r²SCAN with HSE06's shift run on a-Si–Se (40 at.% Si and 60 at.% Se) (remark: a learned potential made the glass; this method failed a lab check: Tauc gap, between like materials) finished: calculated optical band gap (Tauc) = 2.37 eV
r²SCAN with HSE06's shift run on a-Ge0.35Sb0.29Se0.36 (remark: a learned potential made the glass; this method failed a lab check: Tauc gap, between like materials) finished: calculated optical band gap (Tauc) = 0.491 eV